Computed values

| compound | system | functional | remark | ionization energy averaged over both surfaces [eV] | electron affinity χ (two-surface average) [eV] | calculated electronic band gap (counting any surface states) [eV] |
|---|---|---|---|---|---|---|
| free-standing ZrO2 slab (parent phase: polar orthorhombic Pca21, orientation: (010), cation layers: 8) | polar c axis, 2 O replaced with F (2 F per O) on each face of a 27 Å² surface cell | r²SCAN+rVV10 | not checked against measurements; the k-mesh can miss a band edge | 7.83 | 3.52 | 4.3 |